scalar-relativistic r2SCAN predicts that an isolated pair of neutral H and Al atoms (lowest electronic state found, spin-unrestricted) has a difference between the numbers of majority- and minority-spin electrons at 1.2 Å of 0.00 and a difference between the numbers of majority- and minority-spin electrons at 1.3 Å of 0.00. RPBE ΔSCF on r2SCAN+rVV10 geometries predicts that a C atom (bonded to 3 H and N; one of 2 alike) of intact adsorbed 1,3-dimethylimidazol-2-ylidene on H/Ru(0001) (1 ML, fcc hollow) (0.99 nm⁻² coverage) (remark: its lab check passed, but had no case like this; at best metastable, as a reacted form is lower; the hole is probably overscreened in this small cell) has a C 1s core-level binding energy relative to E_F (calibrated against one experimental peak) of 286.19 eV. ωB97X-D3(BJ) gives the homogeneous gas reaction WBr5 + H → WBr4 + HBr (abstraction by H) a length of the first reactant's tungsten–bromine bond undergoing reaction of 2.39 Å, a W–Br Mayer bond order in the first reactant (reacting bond) of 1.20 and a Hirshfeld stockholder charge of the first reactant's tungsten atom of 0.39 e. PBE0-D3(BJ)//ωB97X-D3(BJ) gives the ionizing electron–RuO2(OH)2 collision producing RuO2(OH) + OH⁺ + 2e in the gas phase (remark: not checked against measurements) a thermodynamic threshold energy at 0 K of 15.73 eV. rev-vdW-DF2 predicts that an ordered monolayer of the alkene C12H7F17 (Si-H* + R-CH=CH2 → Si-CH2CH2R*, R = 1H,1H,2H,2H-perfluorodecyl) on Si(111) with a full monolayer of atomic H in atop positions (molecular coverage 2.23 nm⁻², 2 per periodic cell) (remark: this kind of calculation missed its lab check) has a film thickness from the topmost atom of the uncoated substrate to the topmost atom of the monolayer, ignoring hydrogen of 11.4 Å. r2SCAN predicts that a Ga DB backed by three N atoms near the interface of Si3N4 with the polar faces of Al0.25Ga0.75N (0.6 Å into the Al0.25Ga0.75N from interface 1, the metal face, (0001), of Al0.25Ga0.75N against Si3N4, total charge 0, reaction: Ga• + H2 → Ga-H + H) (remark: one path at one site in one model; the released atom ends up bonded, not free; an end point may not be fully relaxed; more than one step, with one saddle converged; not checked against measurements) has an E_TS relative to neutral DB + H2(g) of 1.01 eV. r2SCAN+rVV10 gives polar orthorhombic (Pca21) Hf0.5Zr0.5O2 with Dy on 18.8% of the cation sites and compensating vacancies on 4.69% of the O sites (stress-free, one quasi-random Hf13Zr13Dy6O61 cell, single domain, axis 1 the long one and 3 along the polarization as counted from fluorite) (remark: not checked against measurements; the polar phase is strongly distorted; a more distorted form of the stress-free polar phase is lower) an elastic constant C11 of 311 GPa, an elastic constant C22 of 384 GPa, an elastic constant C33 of 366 GPa, an elastic constant C23 of 133 GPa, an elastic constant C13 of 99 GPa and an elastic constant C12 of 134 GPa. r2SCAN+rVV10 gives Se_S point defect in suspended monolayer 1T-SnS2 a preferred charge state when the Fermi level lies at the middle of the band gap of 0.00 e.